DFT results

Task: estimate the r2SCAN result for rhombohedral SnMoO3 in R-3.
Answer: formation energy -1.71 eV/atom

Task: estimate the r2SCAN result for cubic Sr4Ti3GeO12 in Im-3m.
Answer: formation energy -3.21 eV/atom

Task: estimate the r2SCAN+U result for trigonal LaFeGe2O7 in P3221.
Answer: formation energy -2.30 eV/atom

Task: estimate the r2SCAN result for orthorhombic Hf6MnRu5 in Immm.
Answer: formation energy -0.72 eV/atom

Task: estimate the r2SCAN result for tetragonal W4As in P4/nmm.
Answer: formation energy 0.06 eV/atom

Q: What does r2SCAN give for cubic MgPt3ZnB in P213?
A: The formation energy is -0.56 eV/atom.

Q: What does r2SCAN give for orthorhombic GaSnSbO6 in Cmmm?
A: The formation energy is -1.82 eV/atom.

Task: estimate the r2SCAN result for orthorhombic Be3N2 in Pmma (spin-unpolarized).
Answer: formation energy -1.15 eV/atom
Measurements on Be3N2 (α, Ia-3) find a formation enthalpy of -140.9 kcal/mol, or -1.222 eV/atom (298 K).

Q: What does r2SCAN+rVV10 give for tetragonal BaRuGeO in P4/nmm?
A: The formation energy is -1.49 eV/atom.

Q: What does r2SCAN+rVV10 give for cubic CsMgF3 in Pm-3m?
A: The formation energy is -3.53 eV/atom.

Task: estimate the r2SCAN+rVV10 result for orthorhombic KPtGaSe4 in Pnma.
Answer: formation energy -0.71 eV/atom

Q: What does r2SCAN give for tetragonal Sm2FeRh5B2 in P4/mbm?
A: The formation energy is -0.64 eV/atom.

Q: What does revTPSS give for hexagonal Sc2NbAlC2 in P63/mmc?
A: The formation energy is -0.67 eV/atom.

Task: estimate the r2SCAN result for tetragonal Ni2CuZn2Pb in P4/nmm.
Answer: formation energy -0.02 eV/atom

Task: estimate the r2SCANh result for triclinic Ca15Sc(BO3)(SeO3)15 in P1.
Answer: formation energy -2.10 eV/atom

Q: What does r2SCAN give for cubic Mg16Al13 in I-43m?
A: The formation energy is 0.00 eV/atom.